DFT results

non-polar orthorhombic (Pbcn) HfO2 with La on 6.25% of the cation sites and compensating vacancies on 1.56% of the O sites, clamped to the polar phase's (111) plane at +3% biaxial strain, in its own lowest orientation, one quasi-random Hf30La2O63 cell by HSE06 on r2SCAN+rVV10 geometries (remark: not checked against measurements) => highest occupied level relative to that of the polar Pca2_1 film, aligned at the anions -0.16 eV, conduction band edge relative to that of the polar Pca21 film, with levels aligned at the anions -0.31 eV
Er-doped antipolar orthorhombic Pbca ZrO$_{2}$ with 6.25% Er on the cation sites and 1.56% charge-compensating O vacancies on the O sites, Zr$_{30}$Er$_{2}$O$_{63}$ SQS supercell, one configuration, matched to the polar phase's (111) plane at +2% biaxial strain, own lowest-energy orientation by HSE06 on r2SCAN+rVV10 geometries (remark: not checked against measurements; 4f levels left out) => highest occupied level relative to that of the polar Pca2_1 film, aligned at the anions -0.07 eV, conduction band edge relative to that of the polar Pca21 film, with levels aligned at the anions 0.10 eV